{"formula": "Cs4CuSb2Br12", "sg": "C2/m, No. 12", "xc": "r²SCAN+rVV10", "computed band gap with spin-orbit coupling [eV]": 0.00}
{"formula": "Bi3InTe4", "sg": "I4/mmm", "xc": "HSE", "computed band gap with spin-orbit coupling [eV]": 0.00}
{"formula": "Pd6In2Te (palladium indium telluride)", "sg": "P-62m, No. 189", "xc": "HSE", "computed band gap with spin-orbit coupling [eV]": 0.00}
{"formula": "Ca-Y-Pt compound CaYPt2", "sg": "P4/mmm, No. 123", "xc": "r²SCAN", "computed band gap with spin-orbit coupling [eV]": 0.00}
{"formula": "antiperovskite Ni3InN", "xc": "HSE", "computed band gap with spin-orbit coupling [eV]": 0.00}
{"formula": "Sr2Pt4Ga3Si", "sg": "P-4m2", "xc": "r²SCAN", "computed band gap with spin-orbit coupling [eV]": 0.00}
{"formula": "Mg-Pt-Ag compound Mg3PtAg2", "sg": "P-3m1, No. 164", "xc": "r²SCAN", "computed band gap with spin-orbit coupling [eV]": 0.00}
{"formula": "Mg5Au3", "sg": "I4/mcm", "xc": "r²SCAN", "computed band gap with spin-orbit coupling [eV]": 0.00}
{"formula": "ScPdAu", "sg": "Cmcm", "xc": "r²SCAN", "computed band gap with spin-orbit coupling [eV]": 0.00}
{"formula": "Ba-Ga-Sn compound Ba3Ga2Sn4", "sg": "C2/m, No. 12", "xc": "HSE", "computed band gap with spin-orbit coupling [eV]": 0.00}
{"formula": "La2NiCu3Sb4 (lanthanum nickel copper antimonide)", "sg": "P-4m2, No. 115", "xc": "r²SCAN", "computed band gap with spin-orbit coupling [eV]": 0.00}
{"formula": "CsCuScTe3 (cesium copper scandium telluride)", "sg": "P21/m, No. 11", "xc": "HSE", "computed band gap with spin-orbit coupling [eV]": 0.00}
{"formula": "C13H10FNO4S", "sg": "Pc, No. 7", "xc": "HSE", "computed band gap with spin-orbit coupling [eV]": 3.72}
{"formula": "Ba2RhPtN (barium rhodium platinum nitride)", "sg": "P4/mmm, No. 123", "xc": "r²SCAN+rVV10", "computed band gap with spin-orbit coupling [eV]": 0.00}
{"formula": "Hf-V-Mn compound HfVMn", "sg": "Amm2, No. 38", "xc": "r²SCAN", "computed band gap with spin-orbit coupling [eV]": 0.00}
{"formula": "ordered Sn2Se0.5S2.5", "sg": "C2/m, No. 12", "xc": "HSE", "computed band gap with spin-orbit coupling [eV]": 0.00}